{"compound": "Nb2NPO", "space_group": "#10", "method": "GGA-PBEsol", "formation energy [eV per atom]": -1.08}
{"compound": "CuCl2", "space_group": "P21/c", "method": "PBE+D3", "remark": "doubtful: it includes the strain energy of another functional's geometry", "formation energy [eV per atom]": -0.49, "expt.": "CuCl2 (C2/m): formation enthalpy = -220.1 kJ/mol (298 K)"}